Simulation summary

Ag$_5$Fe$_2$F$_{12}$ in #12 by r2SCAN+U => mean Bader basin volume (Ag) 18.4 Å³, mean Bader basin volume (Fe) 7.4 Å³, mean Bader basin volume (F) 13.8 Å³
Co$_2$NiPt$_3$ in #65 by r2SCAN => mean Bader basin volume (Co) 9.9 Å³, mean Bader basin volume (Ni) 10.1 Å³, mean Bader basin volume (Pt) 16.6 Å³
Ba$_4$AgGe$_3$ in #25 by r2SCAN => mean Bader basin volume (Ba) 32.4 Å³, mean Bader basin volume (Ag) 35.5 Å³, mean Bader basin volume (Ge) 36.7 Å³
Nb$_{14}$WAl in #123 by r2SCAN => mean Bader basin volume (Nb) 17.6 Å³, mean Bader basin volume (W) 20.9 Å³, mean Bader basin volume (Al) 16.8 Å³
LiIn$_5$Se$_8$ in #111 by r2SCAN+rVV10 => mean Bader basin volume (Li) 3.8 Å³, mean Bader basin volume (In) 21.1 Å³, mean Bader basin volume (Se) 35.4 Å³
V$_2$Rh in #12 by r2SCAN => mean Bader basin volume (V) 11.1 Å³, mean Bader basin volume (Rh) 18.4 Å³
C15H18BrNO4S in P21 by r2SCAN+rVV10 => mean Bader basin volume (C) 8.8 Å³, mean Bader basin volume (H) 6.5 Å³, mean Bader basin volume (O) 16.4 Å³, mean Bader basin volume (N) 10.1 Å³, mean Bader basin volume (S) 26.9 Å³, mean Bader basin volume (Br) 33.1 Å³
Ta6Mo5Co in Immm by r2SCAN => mean Bader basin volume (Ta) 15.3 Å³, mean Bader basin volume (Mo) 17.7 Å³, mean Bader basin volume (Co) 15.1 Å³
Ba$_3$MoN$_4$ in #61 by r2SCAN => mean Bader basin volume (Ba) 27.1 Å³, mean Bader basin volume (Mo) 11.9 Å³, mean Bader basin volume (N) 19.7 Å³
Ni$_2$PtUO$_8$ in #65 by r2SCAN+U => mean Bader basin volume (Ni) 8.4 Å³, mean Bader basin volume (Pt) 11.7 Å³, mean Bader basin volume (U) 14.0 Å³, mean Bader basin volume (O) 11.6 Å³
Zn$_5$In in #65 by r2SCAN => mean Bader basin volume (Zn) 15.5 Å³, mean Bader basin volume (In) 20.2 Å³
ScRh$_5$Ga$_4$ in #123 by r2SCAN => mean Bader basin volume (Sc) 9.6 Å³, mean Bader basin volume (Rh) 17.4 Å³, mean Bader basin volume (Ga) 11.1 Å³
HfNb$_5$ in #65 by r2SCAN => mean Bader basin volume (Hf) 17.0 Å³, mean Bader basin volume (Nb) 19.0 Å³
RbH4Cl in Pmmn by r2SCAN => mean Bader basin volume (Rb) 28.7 Å³, mean Bader basin volume (H) 9.0 Å³, mean Bader basin volume (Cl) 38.3 Å³
CrNi2Pt8 in C2/m by r2SCAN => mean Bader basin volume (Cr) 9.4 Å³, mean Bader basin volume (Ni) 10.0 Å³, mean Bader basin volume (Pt) 16.2 Å³
RhPt$_3$B$_2$ in #6 by r2SCAN => mean Bader basin volume (Rh) 14.7 Å³, mean Bader basin volume (Pt) 16.8 Å³, mean Bader basin volume (B) 5.7 Å³
Hf$_2$CuN in #63 by r2SCAN => mean Bader basin volume (Hf) 14.0 Å³, mean Bader basin volume (Cu) 17.9 Å³, mean Bader basin volume (N) 11.6 Å³
CuTe$_2$Cl in #14 by r2SCAN+rVV10 => mean Bader basin volume (Cu) 15.1 Å³, mean Bader basin volume (Te) 33.4 Å³, mean Bader basin volume (Cl) 27.1 Å³
Li2TcBr6 in R-3 by r2SCAN+rVV10 => mean Bader basin volume (Li) 3.7 Å³, mean Bader basin volume (Tc) 13.8 Å³, mean Bader basin volume (Br) 34.2 Å³
BeGeN$_2$ in #33 by r2SCAN => mean Bader basin volume (Be) 1.6 Å³, mean Bader basin volume (Ge) 8.2 Å³, mean Bader basin volume (N) 13.5 Å³
Ca$_2$ScHfP$_4$ in #10 by r2SCAN => mean Bader basin volume (Ca) 13.3 Å³, mean Bader basin volume (Sc) 10.7 Å³, mean Bader basin volume (Hf) 13.5 Å³, mean Bader basin volume (P) 29.7 Å³
Ti$_2$Co$_2$Sn in #65 by r2SCAN => mean Bader basin volume (Ti) 10.7 Å³, mean Bader basin volume (Co) 15.2 Å³, mean Bader basin volume (Sn) 25.6 Å³
Hf$_3$MnB$_7$ in #63 by r2SCAN => mean Bader basin volume (Hf) 12.0 Å³, mean Bader basin volume (Mn) 8.9 Å³, mean Bader basin volume (B) 8.9 Å³
PrRu2P2 (praseodymium ruthenium phosphide) in I4/mmm, #139 by r2SCAN => mean Bader basin volume (Pr) 19.9 Å³, mean Bader basin volume (Ru) 16.2 Å³, mean Bader basin volume (P) 17.1 Å³
Bi$_3$O$_2$(AsO$_4$)$_2$ in #2 by r2SCAN => mean Bader basin volume (Bi) 17.5 Å³, mean Bader basin volume (As) 7.7 Å³, mean Bader basin volume (O) 14.2 Å³
ThRhSi$_3$ in #107 by r2SCAN => mean Bader basin volume (Th) 21.2 Å³, mean Bader basin volume (Rh) 20.3 Å³, mean Bader basin volume (Si) 15.4 Å³
ZrPd$_3$Al$_2$ in #123 by r2SCAN => mean Bader basin volume (Zr) 15.3 Å³, mean Bader basin volume (Pd) 21.6 Å³, mean Bader basin volume (Al) 6.4 Å³
YZr$_2$Fe in #71 by r2SCAN => mean Bader basin volume (Y) 17.3 Å³, mean Bader basin volume (Zr) 22.6 Å³, mean Bader basin volume (Fe) 24.7 Å³
CaMg$_5$S$_6$ in #12 by r2SCAN => mean Bader basin volume (Ca) 12.2 Å³, mean Bader basin volume (Mg) 5.8 Å³, mean Bader basin volume (S) 30.2 Å³
Nb6O in C2/m by r2SCAN => mean Bader basin volume (Nb) 17.7 Å³, mean Bader basin volume (O) 8.9 Å³
marcasite-type NiSb$_2$ by r2SCAN => mean Bader basin volume (Ni) 14.1 Å³, mean Bader basin volume (Sb) 24.7 Å³
InSb2O4Cl in P4/mmm by r2SCAN => mean Bader basin volume (In) 11.4 Å³, mean Bader basin volume (Sb) 17.5 Å³, mean Bader basin volume (O) 12.2 Å³, mean Bader basin volume (Cl) 26.0 Å³